Within r2SCAN, cubic As1 P1 Pt1 (P2_13, cubic) is found to have an elastic constant C11 of 381 GPa, an elastic constant C12 of 66.5 GPa and an elastic constant C44 of 93.0 GPa.
cubic LuN (lutetium nitride) (Fm-3m, cubic) was studied in r2SCAN, where its ε(0) equals 70.2.